Simulation summary

[r²SCAN] Y2GaTe (R-3m) (remark: without LO-TO splitting): top zone-centre optical mode = 196 1/cm
[MACE-MPA-0 (machine-learned potential)] Hf3ZrCN2 (R3m) (remark: without LO-TO splitting): top zone-centre optical mode = 540 1/cm
[GGA-PBEsol] Bi3PS3 (P21/m) (remark: without LO-TO splitting): top zone-centre optical mode = 293 1/cm
[PET-OMat-S (machine-learned potential)] Y2MnAsO8 (I-4m2) (remark: without LO-TO splitting): top zone-centre optical mode = 832 1/cm
[PET-OMAD-S (machine-learned potential)] BaMgAg (I4/mmm) (remark: without LO-TO splitting): top zone-centre optical mode = 214 1/cm
[GGA-PBEsol] Ga2Al2NP3 (Cm) (remark: without LO-TO splitting): top zone-centre optical mode = 573 1/cm
[PET-OMat-S (machine-learned potential)] RhAu8 (I4/mmm) (remark: without LO-TO splitting): top zone-centre optical mode = 142 1/cm
[GGA-PBEsol] Sc2NbZn (P4/mmm) (remark: without LO-TO splitting): top zone-centre optical mode = 230 1/cm